Computed values

crystal  symmetry  system  method  remark  result  experimental value
monoclinic WBi2Li4O10  No. 7  -  r2SCAN+U  the crystal is unstable  O2 release energy -2.01 eV per molecule  -
cubic AlPd7 (331) surface  No. 225  -  r²SCAN  -  surface energy γ 1.71 J/m^2  -
TiTaAl2  P4/mmm  -  r2SCAN, from the Fermi surface  -  mean plasma energy ħω_p 5.59 eV  -
LiMg3InO5  Cmcm  interstitial H  the study of a defect in DD-RSH-CAM (with r2SCAN+rVV10's lattice and size correction)  -  H_i donor transition level below the CBM, calculated with DD-RSH-CAM 0.22 eV; acceptor charge transition level (CTL) of the defect above E_V in DD-RSH-CAM 5.75 eV; deepest defect level from the nearest band edge (DD-RSH-CAM) 0.22 eV; DD-RSH-CAM formation energy of H_i⁺ at the VBM referenced to H2 gas -2.84 eV  -
SrIn2Pb4  P-1  -  r²SCAN  -  elastic shear modulus 10 GPa; Young's modulus E 28 GPa  -
HfTaB2C  R-3m  -  r²SCAN  -  crystal density 12.61 g/cm3; decomposition energy (negative if stable) -2 meV/atom; E_coh per atom 7.79 eV atom⁻¹; N(E_F) 0.13 per eV per atom  -
Li4Ag5CuCd4In10S24  P1  neutral Ag vacancy, Ag-rich  r2SCAN+rVV10  -  energy of formation 1.06 eV  -
rhombohedral Ni14Co19Lu15  No. 160  -  r²SCAN  -  crystal density 10.95 g/cm3; decomposition energy (negative if stable) 43 meV/atom; E_coh per atom 4.86 eV atom⁻¹; N(E_F) 0.62 per eV per atom  -
Zr3FeN  Cmcm  (001) surface  r²SCAN  -  surface energy γ 1.98 J/m^2  -
tetragonal Sn2InLiN4  No. 121  -  HSE06  -  calculated VBM–CBM gap 1.46 eV  -
cubic InLu3O6  No. 206  -  r²SCAN  -  formation energy per atom -3.34 eV atom⁻¹  -
orthorhombic Ba2TlLiTe3  No. 64  H in an interstitial position (H(i))  the study of a defect (r2SCAN+rVV10, against HSE06's band edges)  -  defect formation energy at mid-gap under the most favorable growth conditions 1.14 eV  -
tetragonal NbTi4N5  No. 139  -  r²SCAN  -  magnetization M 0.00 μB per atom  -
hexagonal Cu4S3 (0001) surface  No. 176  -  r²SCAN  -  surface energy γ 0.37 J/m^2  -
Ti3SiC2  P63/mmc  -  r²SCAN  -  magnetization M 0.00 μB per atom  -
Zn4Be6Ge3Si7N20  P21  -  HSE06  -  HSE06 electron DOS mass 0.63 m₀; n-type Fermi surface complexity factor N_v*K* from HSE06 1; minimum eigenvalue of the electron effective mass tensor at the HSE06 level 0.40 m₀; effective mass m* of electrons along the axis of largest mass from the HSE06 hybrid functional 20.62 m₀; smallest HSE06-calculated vertical energy difference between the electron band and the next band near the CB edge 0.40 eV; assured electron complexity factor (HSE06) 1  -
Co3Si4O10(OH)2  P-1  -  r2SCAN+U+rVV10  -  calculated minimum direct energy gap 3.39 eV  -
AlSi6C7H  P-3m1  -  r2SCAN+rVV10  -  cell volume per atom 10.3 Å^3/atom  -
monoclinic Zn3Be12Cu8Zr2Sc4  No. 12  -  r²SCAN  -  elastic shear modulus 88 GPa; Young's modulus E 213 GPa  -
orthorhombic perovskite RuSrO3  -  -  r²SCAN  -  formation energy per atom -2.05 eV atom⁻¹  -
triclinic GaBiCs2GeSe3  No. 2  -  PBEsol  -  magnetization M 0.00 μB per atom  -
cubic CuNi3N  No. 221  -  r²SCAN  -  crystal density 8.30 g/cm3; decomposition energy (negative if stable) -16 meV/atom; E_coh per atom 4.55 eV atom⁻¹; N(E_F) 0.65 per eV per atom  -
tetragonal Ru2ThSi2  No. 139  -  r²SCAN  -  average energy of a set of vacancies 2.95 eV  -
Rh3In5GaTe  Fmm2  (100) surface  RPBE  on (100), C next to Rh, O to Ga and In  RPBE energy barrier for dissociative chemisorption of CO2(g) 0.98 eV; RPBE transition-state energy for CO2 dissociation 0.98 eV; RPBE dissociative adsorption energy of CO2 (adjacent fragments) 0.03 eV  -
NiTe2  Pa-3  -  r²SCAN  -  crystal density 7.70 g/cm3; decomposition energy (negative if stable) 63 meV/atom; E_coh per atom 3.23 eV atom⁻¹; N(E_F) 0.16 per eV per atom  NiTe2 (melonite, P-3m1): density 7.35 g/cm³ (average value)
monoclinic Ir4CdSr5O18  No. 5  -  r²SCAN  -  calculated VBM–CBM gap 0.95 eV  -
Ba3Si6O12N2  Cm  -  r²SCAN  -  crystal density 3.93 g/cm3; decomposition energy (negative if stable) 139 meV/atom; E_coh per atom 6.18 eV atom⁻¹  -
tetragonal Al14V (001) surface  No. 136  -  r²SCAN  -  WF 4.17 eV  -
CuMg2GaW4O16  P2/c  (010) surface, slab: large  the study of adsorption in HSE06 (starting from r2SCAN's structures)  -  E_ads of CO (HSE06) -0.90 eV  -
rhombohedral Sn2KSb2  No. 166  -  rev-vdW-DF2  -  cell volume per atom 33.8 Å^3/atom  -
LiSc2Ti2N5  P41  -  r²SCAN  -  magnetization M 0.00 μB per atom  -
monoclinic TiCaTeO6  No. 14  -  r²SCAN  -  crystal density 4.74 g/cm3; decomposition energy (negative if stable) 44 meV/atom; E_coh per atom 5.30 eV atom⁻¹  -